Calculated properties

formula  system  functional  remark  electron energy at the peak of the ionization cross section [eV]
gaseous CFClBrI  name: bromochlorofluoroiodomethane  binary-encounter-Bethe (BEB) theory on G0W0 levels//ωB97X-D3(BJ)  not checked against measurements  68
gaseous SiH3(hfac)  name: (hexafluoroacetylacetonato)silane  binary-encounter-Bethe (BEB) theory on G0W0 levels//ωB97X-D3(BJ)  not checked against measurements  100
gaseous Ga(NCO)3  name: tris(isocyanato)gallium  binary-encounter-Bethe (BEB) theory on G0W0 levels//ωB97X-D3(BJ)  not checked against measurements  94
gaseous GeOBr  name: bromooxogermanium  binary-encounter-Bethe (BEB) theory on G0W0 levels//ωB97X-D3(BJ)  not checked against measurements  69